Simulation summary

## TiNb2Si2C5 [R3m], on the lattice of HfNb2Si2C5
HISS results
theoretical band gap: 0.0 eV

## TiRuRhGe [F-43m]
GGA-PBEsol results
theoretical band gap: 0.0 eV

## Nb6RuAu [Pm-3]
HSE results
theoretical band gap: 0.0 eV

## Ba2LaSbO6 [C2/m]
GGA-PBEsol results
theoretical band gap: 4.0 eV

## HgSnSe [Cmme]
GGA-PBEsol results
theoretical band gap: 0.0 eV

## Au2GaAlSe4 [I-42m]
PBE0+SOC results
theoretical band gap: 1.0 eV

## Ta5Fe [P4/mmm], -2.4% biaxial strain in the (100) plane
HSEsol results
theoretical band gap: 0.0 eV

## Cu2ZnSiSSe3 [Cm], +1.6% biaxial strain in the (001) plane
PBE0 results
theoretical band gap: 2.3 eV

## Y2Pt3RhAl2 [P3m1]
N12-SX results
theoretical band gap: 0.0 eV

## ZrPt2SSe5 [Cm]
HSE results
theoretical band gap: 1.1 eV

## FrTl2NbS4 [I-42m], -1.6% uniaxial strain along [110]
r²SCAN results
theoretical band gap: 2.8 eV

## Pd3In [Pmm2], on the lattice of Pd3Ag
HSE results
theoretical band gap: 0.0 eV

## Mg2MnHgTe4 [P3m1]
r2SCAN+rVV10 results
remark: not the ground state
theoretical band gap: 0.8 eV

## HgO [R3m]
CAM-B3LYP results
theoretical band gap: 1.8 eV
measured: HgO (Pnma): band gap 2.2 eV

## MgHg2Zn2Te5 [Imm2]
LDA results
theoretical band gap: 0.5 eV

## Rh5Cu [P4/mmm], at 16 GPa
HISS results
theoretical band gap: 0.0 eV